DFT results

formula  case  functional  remark  ε(+3/+1) relative to the valence band maximum of bixbyite In2O3 [eV]
oxygen vacancy complexed with hydrogen in the vicinity of the interface of amorphous Al2O3 with bixbyite-type In2O3(001)  in the bixbyite In2O3 region, d = 4.7 Å from interface 1  r2SCAN  one site in one model; the passivant doesn't stay bonded at the defect; its depth differs with its charge; the same calculation in HSE06 missed its lab check  1.31